First-principles data

DFT-PBEsol gives Al2Ga2ZnMgO8 in Imm2, #44 (-0.5% biaxial strain in the (001) plane) a conduction-band effective mass of 0.30 m_0. DFT-PBEsol predicts that K2TeCl4Br2 in I4/mmm, #139 has a conduction-band effective mass of 0.46 m_0. DFT-PBEsol gives TiLiNO in Pmmn, #59 (remark: doubtful) a conduction-band effective mass of 0.82 m_0. DFT (LDA) gives Cd2SSe in P3m1, #156 (+3.38% shear strain between [11-20] and [1-100]) a conduction-band effective mass of 0.07 m_0. HSE06+D3 predicts that Al2In2STe3 in P3m1, #156 (+2% biaxial strain in the (0001) plane, other dimensions held) has a conduction-band effective mass of 0.22 m_0. DFT-r2SCAN gives Sn4H8N2S2 in C2/c (-1% biaxial strain in the (001) plane) a conduction-band effective mass of 0.69 m_0. DFT-PBEsol gives Mo4ZrHfO16 in C2/m, #12 (+1% uniaxial strain along [100]) (remark: doubtful) a conduction-band effective mass of 0.91 m_0. SCAN predicts that NbLi3S2Se2 in Cmm2, #35 (+0.8% biaxial strain in the (100) plane) has a conduction-band effective mass of 1.78 m_0. DFT-PBEsol gives Al4NPAs2 in P-4m2 (remark: doubtful) a conduction-band effective mass of 0.25 m_0. DFT-PBEsol gives Al2CaS4 in I4/m, #87 a conduction-band effective mass of 0.31 m_0. DFT-PBEsol gives Pb6STe5 in C2/m, #12 (+1% biaxial strain in the (010) plane) a conduction-band effective mass of 0.12 m_0. HISS gives HfSe2 in P4_2/nmc, #137 a conduction-band effective mass of 0.41 m_0.